First-principles data

## Fe on Mo's site beside an adatom of H in free-standing monolayer 2H-MoS2
rev-vdW-DF2 results
stable charge state at midgap Fermi level: 0.00 e

## adsorbed H adatom on a free-standing pentagonal PdSe$_2$ sheet one layer thick
HSE06 results
stable charge state at midgap Fermi level: 0.00 e
most positive stable charge state: 1 e
minimum stable charge state: -1 e

## an adatom of K on free-standing monolayer 2H-WSe2
HSE06 results
stable charge state at midgap Fermi level: 1 e
most positive stable charge state: 1 e
minimum stable charge state: 0.00 e

## O on an outer site of S in free-standing monolayer TiS3
rev-vdW-DF2 results
stable charge state at midgap Fermi level: 0.00 e

## double S vacancy on adjacent sites of the same plane in free-standing monolayer 1T-HfS$_2$
r2SCAN+rVV10 results
remark: a further charge may be stable
stable charge state at midgap Fermi level: 2 e

## W adsorbed on free-standing single-layer 2H-WS$_2$
r2SCAN+rVV10 results
stable charge state at midgap Fermi level: 0.00 e

## substitutional S on the Pt site in freestanding 1T-PtS$_2$ monolayer
r2SCAN+rVV10 results
stable charge state at midgap Fermi level: 0.00 e

## W_Si in free-standing monolayer WSi$_2$N$_4$
HSE06 results
stable charge state at midgap Fermi level: 0.00 e
most positive stable charge state: 1 e
minimum stable charge state: -1 e

## N_S in free-standing monolayer GaS
r2SCAN+rVV10 results
stable charge state at midgap Fermi level: -1 e

## Si on Sn's site in free-standing monolayer 1T-SnSe2
dielectric-dependent range-separated hybrid r2SCAN results
remark: a further charge may be stable
stable charge state at midgap Fermi level: 0.00 e
most positive stable charge state: 2 e
minimum stable charge state: 0.00 e

## Fe adatom defect in free-standing monolayer phosphorene
HSE06 results
stable charge state at midgap Fermi level: 0.00 e
most positive stable charge state: 1 e
minimum stable charge state: 0.00 e

## substitutional Nb on the Zr site in freestanding 1T-ZrSe$_2$ monolayer
HSE06 results
stable charge state at midgap Fermi level: 0.00 e
most positive stable charge state: 1 e
minimum stable charge state: -1 e

## Ti on Mo's site beside an adatom of H in free-standing monolayer 2H-MoTe2
HSE06 results
stable charge state at midgap Fermi level: -1 e
most positive stable charge state: 0.00 e
minimum stable charge state: -1 e

## Ge-for-S substitution in suspended single-layer GeS with puckered (phosphorene-like) structure
rev-vdW-DF2 results
stable charge state at midgap Fermi level: 0.00 e

## substitutional Bi on the S site in freestanding 1T-SnS$_2$ monolayer
HSE06 results
remark: a further charge may be stable; a charge is only barely stable
stable charge state at midgap Fermi level: 1 e
most positive stable charge state: 2 e
minimum stable charge state: -1 e

## a vacancy of Bi in free-standing monolayer BiOCl
rev-vdW-DF2 results
remark: a further charge may be stable
stable charge state at midgap Fermi level: -2 e